DFT results

intermetallic BaNi5Ga3 (No. 67) / r²SCAN / mass density 7.37 g/cm³ / energy of cohesion 4.07 eV per atom / density of states at the Fermi level 0.572 per eV per atom
calcium nitride (Ca3N2) (No. 12) / r2SCAN, for its lowest face / surface energy γ 0.41 J/m2 / ionisation energy (IE) for this crystal face 1.95 eV
nickel cobalt selenide (Ni2Co2Se5) (No. 194) / r2SCAN+rVV10 / magnetic moment 0.00 μB/atom
La5Ni2Pd2In (P2/m) / r²SCAN / G 16 GPa / modulus of elasticity 44 GPa
Ti6Zr2GdBa6NaO24 (No. 8) / r²SCAN / formation energy -3.40 eV per atom
sodium yttrium sulfide (NaYS4) (No. 125), (001) facet, against: TiO2 / r2SCAN+rVV10 / semilocal IP 2.18 eV / electron affinity χ from a semilocal functional 0.93 eV
lithium strontium bismuth telluride (LiSr4BiTe3) (No. 62), (101) facet / r2SCAN+rVV10 / γ_surf 0.66 J/m2
uzonite (As4S5), (010) facet / r2SCAN+rVV10 / γ_surf 0.21 J/m2
RbCuSc2Zr2F16 (P-1) / HSE / calculated band-gap energy 4.03 eV
intermetallic Ru8ZnGa23 (No. 12) / r²SCAN / calculated band-gap energy 0.00 eV
manganese cobalt arsenide (Mn8Co13As8) (No. 119), (001) facet / r²SCAN / γ_surf 1.57 J/m2
NiRh3Al5O (P-4m2) / r²SCAN / formation energy -1.28 eV per atom
RhCuP2O7 (No. 4) / HSE / calculated Eg^dir 2.10 eV
cadmium antimonide (CdSb2) (No. 98), (110) facet / r2SCAN+rVV10 (remark: may be polar) / γ_surf 0.72 J/m2
Rb3Hg2F7 (Cmcm) / HSE / calculated Eg^dir 3.13 eV
LiNbO3-type SnZnO3 / HSE / formation energy -1.59 eV per atom
palladium chromium oxide (PdCr2O6) (No. 136) / r²SCAN / atomic volume 9.8 A^3/atom
intermetallic Nb4VBi2 (No. 139) / r²SCAN / formation energy 0.03 eV per atom
Be3ReO3HN2 (No. 6) / HSE / calculated band-gap energy 2.01 eV
WNb7Ta7PtO40 (No. 8) / r2SCANh / calculated Eg (with SOC) 2.97 eV / mass density 4.94 g/cm³ / signed distance to the hull of all other phases (positive above) 100 meV atom⁻¹
scandium nickel antimonide (Sc4NiSb4) (No. 215) / r²SCAN / K0 79 GPa
strontium calcium tin selenide (Sr6Ca3Sn7Se16) (No. 223), (310) facet / r2SCAN+rVV10 / γ_surf 0.53 J/m2
BeAl2SnN4 (I-42m) / r²SCAN / G 115 GPa / modulus of elasticity 285 GPa
cobalt molybdenum nitride (Co2MoN3) (No. 44) / r²SCAN / max. atomic moment 1.70 μ_B / saturation magnetization 0.00 T / spin polarization ratio at the Fermi energy (absolute value) 0.00 % / energy of the lowest non-ferromagnetic order relative to the ferromagnetic state -77 meV per magnetic atom